First-principles data

At the harmonic transition-state theory on RPBE//rev-vdW-DF2 level, the reaction Ir(MeCp)(cod)* → Ir(cod)* + (MeCp)* on Ir(111) precovered with 3.7 NH per nm² (1.61 nm² cell, cod: 1,5-cyclooctadiene) (remark: the layer has a lower arrangement that the search missed; the barrier may be too high, as the path starts above the reactants' lowest state; the search may have missed a lower arrangement of the layer; the saddle is mainly another motion than the bond's breaking; may be too fast, as any rise to the separated fragments isn't counted; the reactant is unbound in this method, so this means little) shows a log10 of the forward rate constant in s⁻¹ (200 °C) of -6.5, a log10 of the forward rate constant in s⁻¹ (300 °C) of -3.1 and a log10 of the forward rate constant in s⁻¹ (400 °C) of -0.7.
At the harmonic transition-state theory on rev-vdW-DF2 level, the reaction Mo(CH2CHCH2)Cp(CO)2* → Mo(CH2CHCH2)Cp(CO)* + CO* on Mo(321) precovered with 1.8 (Cp) per nm² (surface cell area 1.67 nm²) (remark: this method missed its lab check on clean surfaces' barriers; an adsorbate's ring lies on the surface, and has nearly left its metal; it may split as it lands; may be too fast, as any rise to the separated fragments isn't counted) shows a log10 of the forward rate constant in s⁻¹ (200 °C) of 8.2, a log10 of the forward rate constant in s⁻¹ (300 °C) of 9.1 and a log10 of the forward rate constant in s⁻¹ (400 °C) of 9.8.